| formula | symmetry | system | functional | remark | result |
|---|---|---|---|---|---|
| monolayer MoS2, with one top S in 16 missing | - | etch step SF4(g) → F (on 3 Mo) + SF3 (near the surface, with no covalent bond to it) (SF4 breaking its S-F bond), 1.40 nm² cell | r²SCAN+rVV10 | not checked against measurements; the path was followed in a higher electronic state | ΔE (separated reactants → product) -0.77 eV |
| reaction Ti(CH3)(Cp)* → Ti(CH3)* + (Cp)* on Si/Ti-terminated Ti5Si3(0001) | - | - | harmonic transition-state theory on optB88-vdW//rev-vdW-DF2 | the same calculation in rev-vdW-DF2 missed its lab check on barriers; the program warned about an electronic state; the saddle has no imaginary mode on a rigid slab | log10 of the rate constant of the forward reaction in s⁻¹ at 200 °C 4.7; log10 of the rate constant of the forward reaction in s⁻¹ at 300 °C 6.2; log10 of the rate constant of the forward reaction in s⁻¹ at 400 °C 7.2; log10 kb (s⁻¹ per site, unit coverages) at 300 °C 8.4 |
| Si₂Cl₆/Si-terminated NiSi₂(111) with an Cl precoverage of 7.8 nm⁻² | - | surface cell area 1.15 nm² | RPBE//rev-vdW-DF2 | the same calculation in rev-vdW-DF2 missed its lab check on clean surfaces | energy of adsorption (negative = exothermic) 0.28 eV; ΔΔE_ads vs. clean surface (positive = weaker binding) -0.10 eV |
| Si/C co-substituted B1-Al₀.₆₇Sc₀.₃₃N (Si on 4.17% of cation sites, C on 4.17% of anion sites) | - | 0 GPa, Al₃₀Sc₁₆Si₂C₂N₄₆ quasirandom supercell, single configuration | r²SCAN | the same calculation in r2SCAN+rVV10 missed its lab check | total energy difference with respect to the wurtzite phase 202.1 meV per formula unit |
| shorted capacitor with N-ended TiN(111) electrodes on both sides of monoclinic (P21/c) ZrO₂ (001) | - | 8 cation planes thick, clamped to the polar phase's lattice, twofold axis a along the polar phase's long axis, rock-salt TiN strained to fit the film, abrupt single-domain model, at the narrower of its two interfaces | r²SCAN+rVV10 | not checked against measurements; the film didn't stay uniform, so its phase and any polarization are only the starting ones; an electrode reconstructed; the film reconstructed here | surface density of contacts between the film's O and the electrode's Ti 8.8 per nm²; smallest interatomic separation between film-side O and electrode-side Ti 1.93 Å; average O(film)–Ti(electrode) bond length 2.05 Å; surface density of contacts between the film's Zr and the electrode's N 7.5 per nm²; smallest interatomic separation between film-side Zr and electrode-side N 2.10 Å; average Zr(film)–N(electrode) bond length 2.41 Å |
| O_i near the Al₂SiO₅/GaN(0001) interface | - | 5.4 Å into the GaN from interface 2, the N face, (000-1), of GaN against Al2SiO5, bonded to 4 Ga at charge +2, bonded to 3 Ga at charge -2 | TASK | one site in one model; shallow levels aren't counted; includes a wider rearrangement of the stack; the defect moves or rebonds away from this site | most stable defect charge state with the Fermi energy at the valence-band maximum of GaN 2 e; charge state with the lowest formation energy for EF at the CBM of GaN -2 e |
| amorphous Ga-Zn oxide (Ga:Zn = 1:5) | - | Zn atom (bonded to 4 O; 3.48 Å from the defect) at an O vacancy holding two H (charge 0; as two H on metals; the missing O was bonded to 1 Ga and 3 Zn; nearest metals Ga at 1.6 Å, Zn at 2.1 Å, Zn at 2.2 Å, Zn at 3.0 Å and Zn at 3.5 Å) | HSE06 on r²SCAN geometries | such values missed their lab check; a learned potential made the glass; includes a lasting rearrangement of the glass | ⁶⁷Zn quadrupole coupling constant (C_Q) -15.3 MHz |
| polar orthorhombic hafnium dioxide | Pca2₁ | F_O-F_O, charge +1, spin 1/2, on the O site with 3 Hf at a mean 2.10 Å and the O site with 3 Hf at a mean 2.10 Å, about C1 symmetry, nucleus: Hf with 5 O at 2.05 to 2.31 Å and 2 F at 2.17 to 2.31 Å, with the most spin | PBEsol on HSE06 geometries | this charge is never the stable one; the electron may be partly the host's own | ∫(ρ↑ − ρ↓) dV over the atom's Voronoi cell 0.235 electrons |
| amorphous In-Ga-Zn oxide (In:Ga:Zn = 2:1:2) | - | In atom (bonded to 5 O; 2.93 Å from the defect) at an O vacancy holding two H (charge 0; as two H on metals; the missing O was bonded to 2 In and 1 Zn; nearest metals Zn at 2.0 Å, In at 2.1 Å, Zn at 2.9 Å, In at 3.1 Å and Zn at 3.4 Å) | r²SCAN | such values missed their lab check, which had only other elements; a learned potential made the glass; includes a lasting rearrangement of the glass | quadrupole coupling constant C_Q of ¹¹⁵In -66 MHz; η (EFG) 0.56 |
| a-InGaZnO₄ with 6.9 surface OH sites per nm² | - | band of the Hf-O stretch of O bonded to Hf and two Zn (mixed with the symmetric Zn-O stretch of O bonded to Hf and two Zn; one mode per cell) at the reacting site before the step O-H* + O-HfCl3* → (O)2HfCl2* + HCl (earlier: HfCl4 binds at O-H and loses Cl as HCl), cell area 1.2 nm² | r²SCAN+rVV10 | such values missed their lab check in r2SCAN+rVV10; one small patch, and a learned potential made the glass | harmonic frequency ω 722 cm⁻¹; harmonic frequency ω of the deuterated analog (D for H) 724 cm⁻¹ |
| beta-gallia | C2/m | Pd_Ga, charge -1, spin 1, on the Ga site with 6 O at a mean 2.00 Å, about Cs symmetry, nucleus: Pd with 6 O at 2.12 to 2.24 Å, part of the defect and with the most spin | HSE06 | - | ∫(ρ↑ − ρ↓) dV over the atom's Voronoi cell 1.433 electrons; local s-channel spin population (PAW-sphere projection) -0.001 electrons; p-orbital spin population in the atom's PAW sphere -0.003 electrons; atomic d spin population ρd (PAW sphere) 1.429 electrons |
| non-crystalline In–Ga–Zn oxide with [In]:[Ga]:[Zn] = 1:3:6 | - | O atom (neighbours Zn at 1.92 Å (which has 4 O), Zn at 1.92 Å (4 O), Zn at 1.96 Å (4 O), In at 2.15 Å (6 O); 2.64 Å from the defect) at an O vacancy (charge +2; the missing O was bonded to 1 Ga and 2 Zn; nearest metals Zn at 2.3 Å, Zn at 2.4 Å, Ga at 2.5 Å, Zn at 2.9 Å and Ga at 3.0 Å) | r²SCAN with half a core hole | such values missed their lab check; a learned potential made the glass | O K-edge onset energy relative to that of the same atom in the defect-free cell -0.22 eV; O K-edge absorption centroid shift relative to the same atom without the defect -0.05 eV |
| rutile stannic oxide | - | Ca_Sn, global-minimum configuration found for each charge state | HSEsol | not checked against measurements | V_rel (q = 0) 12.0 Å3 |
| amorphous GeSe | - | reaction Ge-Se + HCl → Ge-Cl + H-Se of one molecule with one Ge-Se bond, at one 2.43 Å bond picked as typical, with the attacked Ge bonded to 2 Se and 1 Ge, and the leaving Se to 2 Ge at an angle of 104° to the bond | PBE0-D3(BJ) on r²SCAN+rVV10 geometries | a learned potential made the glass | theoretical band gap at Γ of the host cell before the molecule is added 1.99 eV; theoretical Γ-point electronic gap of the cell in the initial state (molecule in place, not yet reacted) 1.93 eV |
| Ta₄N₃ | I4/mmm | diffusion of interstitial Pt, ordered-vacancy NaCl-type structure | r²SCAN | - | platinum Bader net charge in the minimum-energy state -1.48 e; magnetic moment of the platinum atom in the minimum-energy configuration 0 μB; ground-state relaxation volume 18.2 Å3; shortest Pt-Ta distance in the lowest-energy state 2.40 Å; shortest Pt-N distance in the lowest-energy state 3.08 Å |
| hexacoordinate site on the (01-12) face of GaF₃ | - | reaction Ga(acac)* + F* + Hacac(g) → Ga(acac)2* + HF(g) at a top Ga atom (originally bonded to 6 F), 2.01 nm² surface cell | RPBE//r²SCAN+rVV10 | not checked against measurements; a state may be metastable | reaction energy of the ligand's uptake 1.35 eV |
| tetragonal germanium oxide | - | Fe_Ge, charge -1, spin 5/2, about D2h symmetry | PBEsol on HSE06 geometries | - | total iron spin population 4.05 electrons; total germanium spin population 0.06 electrons; total oxygen spin population 0.89 electrons |
| protolytic elimination of HBr from Sc(NH₂)Br₂ + NH₃ to form Sc(NH₂)₂Br in the gas phase | - | - | collision-limit rate theory on CCSD(T)//ωB97X-D3(BJ) | the same calculation in ωB97M-V missed its lab check on rates; no saddle was found, and the real rate may be far lower; the pair may be trapped as a complex | upper-bound log₁₀[k∞(100 °C)/(cm³ molec⁻¹ s⁻¹)] -24.5; upper-bound log₁₀[k∞(200 °C)/(cm³ molec⁻¹ s⁻¹)] -21.2; upper-bound log₁₀[k∞(300 °C)/(cm³ molec⁻¹ s⁻¹)] -19.0; upper-bound log₁₀[k∞(400 °C)/(cm³ molec⁻¹ s⁻¹)] -17.4 |
| interstitial H near the interface of h-BN on monolayer WSe₂ | - | depth 0.5 Å in 1L-WSe₂ (from interface 2), 1 N neighbours at q = +1, 1 B neighbours at q = -1 | HSE06+D3(BJ) | one site in one model | total spin magnetization in charge state 0 1 μB; nearest-neighbour distance of the H atom (H–Se), q = 0 1.550 Å; IAO atomic charge of H for the defect in charge state 0 -0.01 e; largest Hirshfeld-projected spin on any one atom, an W atom, charge state 0 0.58 μB |
| 4H-carborundum | P6₃mc | Tc_Si, 4H polytype, charge 0, spin 1/2, on the quasi-cubic site of Si, about C1 symmetry, nucleus: C with 3 Si at 1.87 to 1.89 Å and 1 Tc at 1.97 Å, 1.97 Å from the atom with the most spin, mean of 2 alike | DD-PBE0 on HSE06 geometries | - | A_iso(¹³C) -12.5 MHz; b(¹³C) (where A∥ = a + 2b) 2.12 MHz; ∫(ρ↑ − ρ↓) dV over the atom's Voronoi cell 0.017 electrons |
| C | Fd-3m | Al on C's site next to N on C's site, charge -1, Cs symmetry | RPBE at r²SCAN's lattice | - | average N–C bond length over 2 bonds to the defect N 1.415 Å |
| p(2×2)-reconstructed clean Si(100) with buckled dimers | - | one impact of a neutral 5 eV F atom, normal incidence, aimed 0.1 Å from the topmost Si atom, impact parameters 0.10 Å to top-layer Si and 1.82 Å to Si lying 1.4 Å below the top, slab temperature 0 K | r²SCAN+rVV10 on r²SCAN geometries | not checked against measurements; one trajectory, not a mean | lasting ΔE: relaxed slab with F and whatever it lost, at rest, minus pristine slab and free F -4.59 eV |
| antipolar Pbca phase of HfO₂ with Eu substituted on 6.25% of the cation sites and 1.56% of the O sites vacant for charge compensation | - | 0 GPa, Hf₃₀Eu₂O₆₃ quasirandom supercell, single configuration | HSE06 on r²SCAN+rVV10 geometries | not checked against measurements; 4f levels left out | energy of the highest filled state with respect to the polar Pca2_1 phase's, with the anions as the alignment reference -0.11 eV; CBM position referenced to the CBM of the polar Pca21 phase, using anion alignment 0.57 eV |
| step in which adsorbed HfNI₃ and adsorbed H react to give adsorbed HfNI₂ and adsorbed HI on Hf/N-terminated HfN(100) | - | - | RPBE//rev-vdW-DF2 | freeing the products takes more than this barrier; a much lower path may exist; the path's real top is probably higher; only an estimate, as no saddle converged; a reactant or product has no intact minimum | activation barrier with respect to the separately adsorbed reactants 2.60 eV |
| aluminium nitride | - | S_N, charge 0, spin 1/2, about Cs symmetry, nucleus: S with 4 Al at 2.21 to 2.31 Å, part of the defect, 2.31 Å from the atom with the most spin | PBEsol on HSE06 geometries | - | ³³S quadrupolar coupling constant CQ 1.21 MHz; ∫(ρ↑ − ρ↓) dV over the atom's Voronoi cell 0.001 electrons |
| a shorted capacitor of polar (Pca21) ZrO2 (111) between Ru(0001) electrodes | - | 10 cation planes thick, hcp Ru strained to fit the film, abrupt single-domain model, polarization counted from cubic fluorite | PBEsol with a finer k-mesh on r²SCAN+rVV10 geometries | the same calculation in HSE06 missed its lab check | conduction-band offset from the electrode Fermi level (P away from the interface) 1.38 eV; electron SBH at the interface on the head side of the polarization vector 1.60 eV; hole barrier height for polarization directed away from the interface 2.44 eV; p-type Schottky barrier with polarisation pointing towards the interface 2.22 eV |
| OsAl | Pm-3m | Sc_Os, element-rich limits at μi = μi(pure element) or where a vacancy formation energy reaches zero, other compounds neglected | PBEsol on r²SCAN geometries | not checked against measurements | solution energy of Sc under Os-rich conditions, relative to bulk Sc 0.08 eV; solution energy of Sc under Al-rich conditions, relative to bulk Sc -0.63 eV |
| O at an interstitial site near the interface between (0001)-oriented 4H-SiC and its Al₂O₃ overlayer | - | 0.4 Å into the amorphous Al2O3 from interface 2, the C face, (000-1), of 4H-SiC against Al2O3, bonded to 1 Al + 1 C at charge +1, bonded to 1 Al + 1 C at charge 0, Fermi level at the VBM of 4H-SiC, against O2 molecules | r²SCAN | one site in one model; not checked against measurements | formation energy of the defect with charge q = 0 -1.41 eV |
| monoclinic zirconium oxide | - | La_Zr-N_O, S = 1/2 center of charge +1 and roughly C1 symmetry, on the O site coordinated by 3 Zr at 2.09 Å on average | r²SCAN on HSE06 geometries | - | total lanthanum spin population 0.00 electrons; total nitrogen spin population 0.76 electrons; total oxygen spin population 0.24 electrons; total zirconium spin population 0.01 electrons |
| bare RuAl(110) | - | ordered monolayer of the amine C8H19N (R-NH2 → RNH2*, R = octyl), 5.32 molecules per nm², 2 per cell | rev-vdW-DF2 | this kind of calculation missed its lab check; r2SCAN+rVV10's magnetism here may be an artefact; such tilts were far too large | mean chain tilt from the substrate normal 19.5 ° |
| non-crystalline In–Ga–Zn oxide with [In]:[Ga]:[Zn] = 2:1:3 | - | metal with a share of the trapped electrons at interstitial H (charge -1; with two electrons trapped on metals) | r²SCAN ΔSCF | not checked against measurements; a learned potential made the glass; some sites may ionize in a larger cell; most sites include a lasting rearrangement of the glass; most sites are probably less stable than at charge +1 | site-to-site variation (1σ) in the Ga 2p core-level shift across the 5 sites where the atom in question is Ga 0.18 eV |
| quartz (silicon dioxide) | P3₂21 | Zr_Si-Hᵢ, overall spin moment 1 μB when the defect charge is 0, 0 μB when it is -1, metastable arrangement when it is 0 | DD-r²SCAN | one charge is never the lowest (negative U); one vibration describes it poorly; such values missed their lab check | Huang–Rhys factor for lattice relaxation after the charge-state change -1 → 0, evaluated in charge state 0 70; 1D effective phonon energy ħΩ, charge 0, 0/-1 CCD 30 meV; Huang–Rhys factor for lattice relaxation after the charge-state change 0 → -1, evaluated in charge state -1 51; 1D effective phonon energy ħΩ, charge -1, 0/-1 CCD 60 meV; photoluminescence linewidth at 0 K for recombination of a conduction-band electron with the defect in charge state 0 0.62 eV; free-to-bound emission linewidth at 0 K (hole capture in charge state -1) 0.72 eV |